First-principles data

DFT (LDA) predicts that the (110) surface of ordered TiIn0.5Ga0.5 in P4/mmm (film thickness 4.1 Å) has a density of states within about 0.2 eV of the Fermi energy of 2.312 states/eV per atom. r²SCAN+D3(BJ)-ATM gives the (001) surface of scandium telluride (Sc3Te4) in C2/m (film thickness 12.6 Å) a density of states within about 0.2 eV of the Fermi energy of 0.521 states/eV per atom.